Simulation summary

H-terminated Ge(111) (one H per surface Ge atom), etch step (*Ge)GeF3 + HCl(g) → *GeH + GeClF3(g) (HCl breaking the last Ge-Ge back bond; once the site has reacted with 2 HF), 1.25 nm² cell / transition-state theory on rev-vdW-DF2//r2SCAN+rVV10 (remark: r2SCAN+rVV10 missed its lab check on barriers) / log10 of the forward rate per vacant site (s⁻¹) from the gas at a reactant partial pressure of 1 Torr and 25 °C: -14.6 / log10 of the forward rate per vacant site (s⁻¹) from the gas at a reactant partial pressure of 1 Torr and 250 °C: -6.9 / log10 of the forward rate per vacant site (s⁻¹) from the gas at a reactant partial pressure of 1 Torr and 600 °C: -2.7 / log10 of the forward rate constant (s⁻¹) at 25 °C, starting from the adsorbed reactant: -9.8 / log10 of the forward rate constant (s⁻¹) at 250 °C, starting from the adsorbed reactant: -0.3 / log10 of the forward rate constant (s⁻¹) at 600 °C, starting from the adsorbed reactant: 4.8
alpha-cristobalite SiO2 (101) surface, single silanol coverage 4.9 /nm², reaction O-Hf(NEt2)3* + H → O-Hf(NEt2)2* + HNEt2 (ligand's removal by a hydrogen atom; following O-H* + Hf(NEt2)4 → O-Hf(NEt2)3* + HNEt2; the grafted Hf is bonded to one O and one OH of the surface), 1.63 nm² cell / transition-state theory on ωB97M-V//r2SCAN+rVV10 (remark: not checked against measurements; a lower path may exist) / log10 of the rate in s⁻¹ per unoccupied site for gas-phase reactant at 1 Torr crossing the barrier at 100 °C: -1.4 / log10 of the rate in s⁻¹ per unoccupied site for gas-phase reactant at 1 Torr crossing the barrier at 200 °C: 0.0 / log10 of the rate in s⁻¹ per unoccupied site for gas-phase reactant at 1 Torr crossing the barrier at 300 °C: 0.9 / log10 of the rate in s⁻¹ per unoccupied site for gas-phase reactant at 1 Torr crossing the barrier at 400 °C: 1.5
otherwise H-covered Si(001)-(2×1) with SB steps (rebonded), reaction Ge2H6(g) → Ge2H5* + H* (dissociative adsorption) at the two atoms of the upper terrace's last dimer (bare Si and bare Si), 4.73 nm² cell / transition-state theory on RPBE//r2SCAN+rVV10 (remark: r2SCAN+rVV10 missed its lab check on barriers) / log10 of the rate in s⁻¹ per unoccupied site for gas-phase reactant at 1 Torr crossing the barrier at 400 °C: -1.1 / log10 of the rate in s⁻¹ per unoccupied site for gas-phase reactant at 1 Torr crossing the barrier at 600 °C: -0.5 / log10 of the rate in s⁻¹ per unoccupied site for gas-phase reactant at 1 Torr crossing the barrier at 800 °C: -0.1 / log10 of the rate in s⁻¹ per unoccupied site for gas-phase reactant at 1 Torr crossing the barrier at 1000 °C: 0.2
clean AlN(000-1)-(2×2) surface with Al adatoms, reaction C3H8(g) → CH(CH3)2* + H* (dissociative adsorption; CH(CH3)2 goes to the Al adatom and H to the N rest atom) at an adatom and the nearest rest atom (bare Al and bare N), 1.00 nm² cell / transition-state theory on ωB97M-V//r2SCAN+rVV10 (remark: r2SCAN+rVV10 missed its lab check on barriers) / log10 of the rate in s⁻¹ per unoccupied site for gas-phase reactant at 1 Torr crossing the barrier at 1100 °C: 0.0 / log10 of the rate in s⁻¹ per unoccupied site for gas-phase reactant at 1 Torr crossing the barrier at 1350 °C: 0.4 / log10 of the rate in s⁻¹ per unoccupied site for gas-phase reactant at 1 Torr crossing the barrier at 1600 °C: 0.7 / base-10 logarithm of the rate constant (s⁻¹) at 1100 °C, with the adsorbed state as the initial state: 8.5 / base-10 logarithm of the rate constant (s⁻¹) at 1350 °C, with the adsorbed state as the initial state: 9.2 / base-10 logarithm of the rate constant (s⁻¹) at 1600 °C, with the adsorbed state as the initial state: 9.6
H-covered InP(001)-2×2, reaction In(CH3)3(g) + H* → In(CH3)2* + CH4(g) (exchange with a surface group; the molecule's C atom bonds to the surface group's H atom, and the rest of the molecule stays on the surface) at a surface P atom, one H on each dimer, 1.39 nm² cell / transition-state theory on rev-vdW-DF2//r2SCAN+rVV10 (remark: not checked against measurements) / log10 of the rate in s⁻¹ per unoccupied site for gas-phase reactant at 1 Torr crossing the barrier at 400 °C: 0.2 / log10 of the rate in s⁻¹ per unoccupied site for gas-phase reactant at 1 Torr crossing the barrier at 550 °C: 0.3 / log10 of the rate in s⁻¹ per unoccupied site for gas-phase reactant at 1 Torr crossing the barrier at 700 °C: 0.3 / base-10 logarithm of the rate constant (s⁻¹) at 400 °C, with the adsorbed state as the initial state: 6.9 / base-10 logarithm of the rate constant (s⁻¹) at 550 °C, with the adsorbed state as the initial state: 7.9 / base-10 logarithm of the rate constant (s⁻¹) at 700 °C, with the adsorbed state as the initial state: 8.6
otherwise clean GaN(10-10), reaction H2(g) + C2H5* → H* + C2H6(g) (exchange with a surface group; the molecule's H atom bonds to the surface group's C atom, and the rest of the molecule stays on the surface) at a surface Ga atom, a neighbouring N bears H, 1.32 nm² cell / transition-state theory on ωB97M-V//r2SCAN+rVV10 (remark: not checked against measurements) / log10 of the rate in s⁻¹ per unoccupied site for gas-phase reactant at 1 Torr crossing the barrier at 700 °C: -3.3 / log10 of the rate in s⁻¹ per unoccupied site for gas-phase reactant at 1 Torr crossing the barrier at 900 °C: -2.1 / log10 of the rate in s⁻¹ per unoccupied site for gas-phase reactant at 1 Torr crossing the barrier at 1100 °C: -1.3
amorphous-phase Al2O3 with a clean, unfunctionalized surface, etch step CH2F2(g) → CH2F (on 1 Al and 1 O) + F (on 1 Al) (CH2F2 breaking its C-F bond), 1.11 nm² cell / transition-state theory on RPBE//r2SCAN+rVV10 (remark: not checked against measurements; one patch of a glass that a learned potential made) / log10 of the forward rate per vacant site (s⁻¹) from the gas at a reactant partial pressure of 1 Torr and 25 °C: -9.3 / log10 of the forward rate per vacant site (s⁻¹) from the gas at a reactant partial pressure of 1 Torr and 250 °C: -4.6 / log10 of the forward rate per vacant site (s⁻¹) from the gas at a reactant partial pressure of 1 Torr and 600 °C: -1.8 / log10 of the forward rate constant (s⁻¹) at 25 °C, starting from the adsorbed reactant: -1.1 / log10 of the forward rate constant (s⁻¹) at 250 °C, starting from the adsorbed reactant: 4.8
amorphous Si2N2O with 1.7 × 10¹⁴ NH2/cm², 3.4 × 10¹⁴ OH/cm² and 3.4 × 10¹⁴ NH/cm², etch step (*N)(*O)2Si(NH2) + HF(g) → (*N)(*O)2SiF + NH3(g) (HF replacing NH2, with a neighbouring group of the surface as the proton's relay), at the Si that starts bonded to O at 1.63, O at 1.64, N at 1.71 and N at 1.72 Å, whose 1.71 Å bond breaks, 1.18 nm² cell / transition-state theory on r2SCAN+rVV10 (remark: this method missed its lab check on barriers; its edge-sharing tetrahedra may be unusually reactive; one patch of a glass that a learned potential made; one site of one small amorphous model; the surface is metastable, as it has a lower form) / log10 of the forward rate per vacant site (s⁻¹) from the gas at a reactant partial pressure of 1 Torr and 250 °C: 2.8 / log10 of the forward rate per vacant site (s⁻¹) from the gas at a reactant partial pressure of 1 Torr and 600 °C: 1.9 / log10 of the forward rate constant (s⁻¹) at 25 °C, starting from the adsorbed reactant: -0.9 / log10 of the forward rate constant (s⁻¹) at 250 °C, starting from the adsorbed reactant: 4.4 / log10 of the forward rate constant (s⁻¹) at 600 °C, starting from the adsorbed reactant: 7.1
bare anatase TiO2(101), reaction H2O → OH* + H* (dissociative adsorption), 1.16 nm² cell / transition-state theory on RPBE//r2SCAN+rVV10 (remark: r2SCAN+rVV10 missed its lab check on barriers) / log10 of the gas-surface reaction rate per available site (s⁻¹) at a reactant partial pressure of 1 Torr and 200 °C: 0.7 / log10 of the gas-surface reaction rate per available site (s⁻¹) at a reactant partial pressure of 1 Torr and 300 °C: 0.9 / log10 of the gas-surface reaction rate per available site (s⁻¹) at a reactant partial pressure of 1 Torr and 400 °C: 1.1 / log_10 k(100 °C) for barrier crossing by the adsorbed reactant (k in s⁻¹): 5.5 / log_10 k(200 °C) for barrier crossing by the adsorbed reactant (k in s⁻¹): 6.9 / log_10 k(300 °C) for barrier crossing by the adsorbed reactant (k in s⁻¹): 7.8
non-crystalline HfF4, ligand transfer F* + SiCl3(CH3) → Cl* + SiFCl2(CH3), which hands Cl to a top Hf atom (originally bonded to 6 F), 1.39 nm² cell / transition-state theory on HSE06-D3(BJ)//r2SCAN+rVV10 (remark: r2SCAN+rVV10 missed its lab check on barriers; one site of one small amorphous model) / base-10 logarithm of the forward rate per unoccupied site in s⁻¹, from the gas at 1 Torr, 150 °C: -1.0 / base-10 logarithm of the forward rate per unoccupied site in s⁻¹, from the gas at 1 Torr, 250 °C: -0.9 / base-10 logarithm of the forward rate per unoccupied site in s⁻¹, from the gas at 1 Torr, 350 °C: -0.8 / base-10 logarithm of the forward rate constant in s⁻¹ at 150 °C, with the adsorbed state as the initial state: 4.7 / base-10 logarithm of the forward rate constant in s⁻¹ at 250 °C, with the adsorbed state as the initial state: 6.1 / base-10 logarithm of the forward rate constant in s⁻¹ at 350 °C, with the adsorbed state as the initial state: 7.0
β-ZrF4(100) with one added ZrF4 unit, ligand transfer F* + AlCl(CH3)2 → CH3* + AlFCl(CH3), which hands CH3 to the added Zr atom (originally bonded to 6 F), 1.54 nm² cell / transition-state theory on RPBE//r2SCAN+rVV10 (remark: r2SCAN+rVV10 missed its lab check on barriers; a higher saddle may lie on the way; a lower path may exist; a surface atom is also pulled from its site; the products lie above the transition state) / base-10 logarithm of the forward rate per unoccupied site in s⁻¹, from the gas at 1 Torr, 250 °C: -9.0 / base-10 logarithm of the forward rate per unoccupied site in s⁻¹, from the gas at 1 Torr, 350 °C: -7.9 / base-10 logarithm of the forward rate constant in s⁻¹ at 150 °C, with the adsorbed state as the initial state: -1.1 / base-10 logarithm of the forward rate constant in s⁻¹ at 250 °C, with the adsorbed state as the initial state: 1.2 / base-10 logarithm of the forward rate constant in s⁻¹ at 350 °C, with the adsorbed state as the initial state: 2.7
diamond(100)-(2×1):H, one H per dimer carbon atom, etch step (*C)2(*CH)CH + HF(g) → (*C)(*CH)CHF + *CH (HF breaking the C-C back bond), 1.01 nm² cell / transition-state theory on rev-vdW-DF2//r2SCAN+rVV10 (remark: r2SCAN+rVV10 missed its lab check on barriers) / log10 of the forward rate per vacant site (s⁻¹) from the gas at a reactant partial pressure of 1 Torr and 25 °C: -68.0 / log10 of the forward rate per vacant site (s⁻¹) from the gas at a reactant partial pressure of 1 Torr and 250 °C: -37.7 / log10 of the forward rate per vacant site (s⁻¹) from the gas at a reactant partial pressure of 1 Torr and 600 °C: -21.4 / log10 of the forward rate constant (s⁻¹) at 25 °C, starting from the adsorbed reactant: -61.6
clean AlAs(001)-c(4×4)β, reaction HCl(g) → Cl* + H* (dissociative adsorption) at the two atoms of one dimer (bare As and bare As), the dimer is the middle one of its block, 1.28 nm² cell / transition-state theory on RPBE//r2SCAN+rVV10 (remark: r2SCAN+rVV10 missed its lab check on barriers) / log10 of the gas-surface reaction rate per available site (s⁻¹) at a reactant partial pressure of 1 Torr and 400 °C: -4.9 / log10 of the gas-surface reaction rate per available site (s⁻¹) at a reactant partial pressure of 1 Torr and 550 °C: -3.3 / log10 of the gas-surface reaction rate per available site (s⁻¹) at a reactant partial pressure of 1 Torr and 700 °C: -2.3
hydroxylated monoclinic HfO2(-111), with 2.3 terminal OH and 2.3 bridging OH per nm², reaction O-InMe2* + H2O → O-InMe(OH)* + CH4 (co-reactant's ligand exchange; following O-H* + InMe3 → O-InMe2* + CH4; the grafted In is bonded to one O and one OH of the surface), 1.31 nm² cell / transition-state theory on HSE06-D3(BJ)//r2SCAN+rVV10 (remark: r2SCAN+rVV10 missed its lab check on barriers; a higher saddle may lie on the way; a lower path may exist; the barrier may be largely the molecule's release from another site) / log10 of the gas-surface reaction rate per available site (s⁻¹) at a reactant partial pressure of 1 Torr and 400 °C: 2.3 / log_10 k(100 °C) for barrier crossing by the adsorbed reactant (k in s⁻¹): -3.4 / log_10 k(200 °C) for barrier crossing by the adsorbed reactant (k in s⁻¹): -0.1 / log_10 k(300 °C) for barrier crossing by the adsorbed reactant (k in s⁻¹): 2.1 / log_10 k(400 °C) for barrier crossing by the adsorbed reactant (k in s⁻¹): 3.6
pristine InAs(110), etch step CHF3(g) → CHF2 (on 1 As) + F (on 1 In) (CHF3 breaking its C-F bond), 1.57 nm² cell / transition-state theory on r2SCAN+rVV10 (remark: not checked against measurements) / log10 of the forward rate per vacant site (s⁻¹) from the gas at a reactant partial pressure of 1 Torr and 25 °C: -14.4 / log10 of the forward rate per vacant site (s⁻¹) from the gas at a reactant partial pressure of 1 Torr and 250 °C: -7.5 / log10 of the forward rate per vacant site (s⁻¹) from the gas at a reactant partial pressure of 1 Torr and 600 °C: -3.6 / log10 of the forward rate constant (s⁻¹) at 25 °C, starting from the adsorbed reactant: -8.9 / log10 of the forward rate constant (s⁻¹) at 250 °C, starting from the adsorbed reactant: -0.1 / log10 of the forward rate constant (s⁻¹) at 600 °C, starting from the adsorbed reactant: 4.6
α-AlF3(11-20), ligand transfer F* + HI → I* + HF, which hands I to a top Al atom (originally bonded to 5 F), 1.39 nm² cell / transition-state theory on r2SCAN+rVV10 (remark: this method missed its lab check on barriers; the products lie above the transition state) / base-10 logarithm of the forward rate per unoccupied site in s⁻¹, from the gas at 1 Torr, 150 °C: 4.1 / base-10 logarithm of the forward rate per unoccupied site in s⁻¹, from the gas at 1 Torr, 250 °C: 3.7 / base-10 logarithm of the forward rate per unoccupied site in s⁻¹, from the gas at 1 Torr, 350 °C: 3.5 / base-10 logarithm of the forward rate constant in s⁻¹ at 150 °C, with the adsorbed state as the initial state: 7.5 / base-10 logarithm of the forward rate constant in s⁻¹ at 250 °C, with the adsorbed state as the initial state: 8.4 / base-10 logarithm of the forward rate constant in s⁻¹ at 350 °C, with the adsorbed state as the initial state: 9.0
(0001) surface of β-Si3N4 covered with 6.0 F/nm² and 6.0 NH/nm², ligand transfer F* + SiCl2(CH3)2 → Cl* + SiFCl(CH3)2, which hands Cl to a top Si atom (originally bonded to 3 N and 1 F), 1.50 nm² cell / transition-state theory on RPBE//r2SCAN+rVV10 (remark: r2SCAN+rVV10 missed its lab check on barriers) / base-10 logarithm of the forward rate per unoccupied site in s⁻¹, from the gas at 1 Torr, 150 °C: -37.0 / base-10 logarithm of the forward rate per unoccupied site in s⁻¹, from the gas at 1 Torr, 250 °C: -30.0 / base-10 logarithm of the forward rate per unoccupied site in s⁻¹, from the gas at 1 Torr, 350 °C: -25.1
bare p(2×2)-reconstructed Si0.5Ge0.5(100) with buckled dimers, etch step CH3F(g) → CH3 (on 1 Ge) + F (on 1 Si) (CH3F breaking its C-F bond), 1.22 nm² cell / transition-state theory on RPBE//r2SCAN+rVV10 (remark: not checked against measurements; one random arrangement of the alloy) / log10 of the forward rate per vacant site (s⁻¹) from the gas at a reactant partial pressure of 1 Torr and 25 °C: -7.2 / log10 of the forward rate per vacant site (s⁻¹) from the gas at a reactant partial pressure of 1 Torr and 250 °C: -3.2 / log10 of the forward rate per vacant site (s⁻¹) from the gas at a reactant partial pressure of 1 Torr and 600 °C: -0.8
unpassivated clean AlSb(110) surface, reaction PH3(g) → PH2* + H* (dissociative adsorption; PH2 goes to the Al atom and H to the Sb atom) at two bonded surface atoms (bare Al and bare Sb), 1.61 nm² cell / transition-state theory on RPBE//r2SCAN+rVV10 (remark: r2SCAN+rVV10 missed its lab check on barriers) / log10 of the rate in s⁻¹ per unoccupied site for gas-phase reactant at 1 Torr crossing the barrier at 400 °C: -3.3 / log10 of the rate in s⁻¹ per unoccupied site for gas-phase reactant at 1 Torr crossing the barrier at 550 °C: -2.1 / log10 of the rate in s⁻¹ per unoccupied site for gas-phase reactant at 1 Torr crossing the barrier at 700 °C: -1.3 / base-10 logarithm of the rate constant (s⁻¹) at 400 °C, with the adsorbed state as the initial state: 4.3 / base-10 logarithm of the rate constant (s⁻¹) at 550 °C, with the adsorbed state as the initial state: 5.8 / base-10 logarithm of the rate constant (s⁻¹) at 700 °C, with the adsorbed state as the initial state: 6.9
pristine In0.5Ga0.5As(110), etch step HF(g) → F (on 1 Ga) + H (on 1 As) (HF splitting its H-F bond, starting over Ga and As), 1.46 nm² cell / transition-state theory on RPBE//r2SCAN+rVV10 (remark: not checked against measurements; the alloy is an ordered stand-in) / log10 of the forward rate per vacant site (s⁻¹) from the gas at a reactant partial pressure of 1 Torr and 250 °C: 2.5 / log10 of the forward rate per vacant site (s⁻¹) from the gas at a reactant partial pressure of 1 Torr and 600 °C: 2.7 / log10 of the forward rate constant (s⁻¹) at 25 °C, starting from the adsorbed reactant: 8.9 / log10 of the forward rate constant (s⁻¹) at 250 °C, starting from the adsorbed reactant: 10.4
H-precovered InN(0001), reaction site excepted, reaction H2(g) + C2H5* → H* + C2H6(g) (exchange with a surface group; the molecule's H atom bonds to the surface group's C atom, and the rest of the molecule stays on the surface) at a surface In atom, H on three top atoms in four, a neighbouring In bears H, 1.30 nm² cell / transition-state theory on rev-vdW-DF2//r2SCAN+rVV10 (remark: not checked against measurements) / log10 of the rate in s⁻¹ per unoccupied site for gas-phase reactant at 1 Torr crossing the barrier at 400 °C: -3.0 / log10 of the rate in s⁻¹ per unoccupied site for gas-phase reactant at 1 Torr crossing the barrier at 550 °C: -1.8 / log10 of the rate in s⁻¹ per unoccupied site for gas-phase reactant at 1 Torr crossing the barrier at 700 °C: -0.9